Calculated properties

tetragonal LaPd2SnAs in No. 129 / r2SCAN / avg. Bader vol. (La) 22.8 Å³ / avg. Bader vol. (Pd) 20.9 Å³ / avg. Bader vol. (Sn) 22.8 Å³ / avg. Bader vol. (As) 19.7 Å³
rhombohedral Ti4NbNi5Sn5 in No. 160 / r2SCAN / L* 79 / CIE a* -1 / b* coordinate in CIELAB colour space 4 / chroma C* 4
monoclinic Li3GeF7 in No. 8 / r2SCAN with spin–orbit coupling / valence-band spin splitting 0.00 meV / energy separation of the spin-split conduction bands 0.00 meV
monoclinic RbAgCdCl4 in No. 11 / r2SCAN+rVV10 shifted to the HSE06 gap / refractive index n along [010] at λ = 589 nm 1.76 / index of refraction for 589 nm light polarized perpendicular to the bc-plane 1.78 / n (E ∥ c, λ = 589 nm) 1.81